| formula | symmetry | method | remark | total magnetic moment per atom [μ_B/atom] |
|---|---|---|---|---|
| ErPtSn | P-62m | r²SCAN | 4f moments left out | 0.0 |
| B2 ScMg | - | r²SCAN | the magnetic order is undecided | 0.0 |
| monoclinic ScRe$_{2}$O$_{6}$ | P2$_{1}$/c, #14 | r2SCAN+rVV10 | - | 0.0 |
| cubic BiIrSe | P2$_{1}$3, #198 | HSE06 | - | 0.0 |
| monoclinic Cu$_{2}$MoO$_{4}$ | C2/c, #15 | r2SCAN+rVV10 | - | 0.0 |
| monoclinic TaWO$_{5}$ | C2/c, #15 | r2SCAN+rVV10 | - | 0.0 |
| rhombohedral PtIn$_{16}$Nb$_{15}$O$_{48}$ | R3, #146 | r2SCAN+rVV10 | - | 0.0 |
| rhombohedral germanium monoselenide | R3m, #160 | r2SCAN+D4 | - | 0.0 |